{"compound": "MnAlTe4", "space_group": "P2/m, #10", "method": "optB88-vdW", "remark": "doubtful: it includes the strain energy of another functional's geometry", "ΔEf [eV atom⁻¹]": -0.25}
{"compound": "Sr3Au2Ga4", "space_group": "C2/m", "method": "PET-OMat-S (machine-learned potential)", "ΔEf [eV atom⁻¹]": -0.60}